At the SevenNet-l3i5 (machine-learned potential) level, Ga3Ca3Si2SbO14 (space group P321, no. 150) (-1.5% isotropic strain within the (0001) plane) shows an atomic volume of 12.6 Å³/atom.